Calculated properties

At the r²SCAN+rVV10//rev-vdW-DF2 level, the reaction CH3NCH2* → CH3NCH* + H* on Al-terminated Ni2Al3(10-11) (remark: not checked against measurements) shows a ΔrE for separately adsorbed species of -0.21 eV. According to HSE06 on r²SCAN geometries, an O atom (bonded to 3 In and 1 Ga at 1.90 to 2.47 Å) in amorphous In-Ga oxide (In:Ga = 2:1) (defect-free, quenched sample 4) (remark: such values missed their lab check; a learned potential made the glass) has a NQCC C_Q for ¹⁷O of 2.71 MHz.